Calculated properties

Formula & Space group & System & Theory & Remark & Result \\
\hline
LaCI & - & neutral iodine vacancy in a sheet, 24 atoms/cell & GGA-PBEsol & - & thickness between the outermost atoms 7.302 angstrom; average outward displacement of the defect's nearest neighbors 0.120 angstrom; maximum atomic displacement in the host lattice 0.124 angstrom \\
pyrite-type PtSb$_2$ & Pa$\bar{3}$, No. 205 & indium-on-antimony substitution, substitution level 1/16 & r²SCAN & doubtful: it includes the strain energy of another functional's geometry & substitutional energy 0.70 eV \\